Relaxed structures from a DFT study of a free-standing 0.85 nm diameter [2-1-10] nanowire of Ni2Al3 (P-3m1); 17 atoms per repeat

They can include metastable forms, forms that only their symmetry keeps from distorting, and reference structures, such as a clean host or a free molecule. Many lattices were held, and may come from another functional.

A wire (10 Al and 7 Ni atoms), relaxed in PBEsol:
17
Lattice="4.0005 0 0 0 19.5 0 0 -9.75 16.8875" pbc="T F F"
Al 2 3.942 5.335
Al 0 6.862 5.258
Ni 2 6.155 6.203
Ni 0 2.672 6.341
Al 2 1.54 6.519
Al 0 4.904 7.087
Al 2 8.355 7.303
Ni 2 3.725 7.749
Ni 0 7.24 7.67
Al 2 6.002 8.648
Al 0 2.623 8.713
Al 2 3.746 10.121
Al 0 7.018 10.071
Ni 2 6.049 11.027
Ni 0 2.949 11.101
Al 0 5.145 12.019
Ni 2 3.945 12.381

A wire (10 Al and 7 Ni atoms), relaxed in r2SCAN:
17
Lattice="4.0005 0 0 0 19.5 0 0 -9.75 16.8875" pbc="T F F"
Al 0 6.856 5.261
Al 2 3.932 5.355
Ni 2 6.16 6.192
Ni 0 2.655 6.351
Al 2 1.544 6.497
Al 0 4.9 7.076
Al 2 8.347 7.316
Ni 0 7.242 7.67
Ni 2 3.725 7.76
Al 2 6.001 8.641
Al 0 2.638 8.71
Al 2 3.753 10.129
Al 0 7.026 10.06
Ni 2 6.053 11.024
Ni 0 2.943 11.1
Al 0 5.141 12.003
Ni 2 3.958 12.399
